{"formula": "Mg-alloyed rock-salt SrO containing 4 Mg in place of Sr per 16 formula units", "case": "single quasirandom atomic arrangement, relaxed to σ_ij = 0", "xc": "r2SCAN+rVV10", "remark": "not checked against measurements", "energy relative to 0.75 rock-salt SrO + 0.25 rock-salt MgO [meV per formula unit]": 319.5}